Computed values

crystal & space group & system & functional & remark & ionization energy [eV] \\
\hline
monoclinic MgMnBi$_2$S$_4$Br$_2$ & No. 12 & (010) surface plane, t$_{film}$ = 7.8 Å & DFT (PBEsol) & not the ground state & 5.07 \\